Computed values

formula  system  method  remark  initial-state O 1s binding-energy shift (relative to its element's mean in the defect-free film) [eV]  initial-state O 1s binding-energy shift (relative to the same atom without the defect) [eV]
amorphous InGaZnO4 of low density (4.75 g/cm³)  O atom (bonded to 1 In and 2 Ga; 2.97 Å from the defect) at an O vacancy holding one H (charge +1; as H on metal; the missing O was bonded to 1 In, 1 Ga and 2 Zn; nearest metals Zn at 1.7 Å, Zn at 1.9 Å, Ga at 2.2 Å, In at 2.5 Å and Zn at 3.1 Å)  r2SCAN meta-GGA  not checked against measurements; a learned potential made the glass; without the cell's charged background, about 0.2 eV higher per unit of positive charge; with the core hole its sign may differ  0.38  0.00